Computed values

Compound	Space group	Case	Functional	Surface energy γ [J/m^2]
HoRuSi2	P21/m	(010) surface	r2SCAN	1.62
YCu2Sb2	Cmcm	(010) surface	r2SCAN	0.96